Within r²SCAN, H interstitial in amorphous InGaZnO4 (cooling rate 270 K/ps) (charge state 0, H bonded to Zn (1.79 Å) and In (2.06 Å), closest O 2.43 Å away from H) (remark: a learned potential made the glass) is found to have a Bader charge of H of -0.21 e.